Calculated properties

We ran RPBE//r²SCAN+rVV10 on the reaction N-H* + AlMe3 → N-AlMe2* + CH4 (first ligand exchange) on NH2- and H-passivated Si(100)-2×1 with one of each per dimer, lined up on opposite sides of the dimer row (1.18 nm² cell) (remark: not checked against measurements) and found that its adsorption energy before reaction (negative if bound) is -0.30 eV, its reaction energy (from the separated reactants to the separated products) is -0.81 eV, its reaction energy (from the separated reactants to the separated products, at the best site found) is -1.48 eV, its reaction energy (from the separated reactants to the adsorbed products, before desorption) is -0.68 eV and its desorption energy of the gaseous product is -0.13 eV.
When the ligand transfer F* + HCl → Cl* + HF, which hands Cl to a top Si atom (originally bonded to 3 O and 1 F) on α-cristobalite SiO2(101) with 4.9 F per nm² (1.63 nm² cell) is calculated with RPBE//r²SCAN+rVV10 (remark: not checked against measurements), the adsorption energy before reaction (negative if bound) is 0.07 eV, the reaction energy (from the separated reactants to the separated products) is 0.52 eV, the reaction energy (from the separated reactants to the adsorbed products, before desorption) is 0.56 eV and the desorption energy of the gaseous product is -0.04 eV.